Simulation summary

## lithium aluminum diselenide (P-4m2, No. 115)
RPA@r2SCAN results
ΔH_f: -1.14 eV per atom

## Na2Ga2OSe3 (C2, No. 5)
r2SCAN+D4 results
volume: 21.9 Å³/atom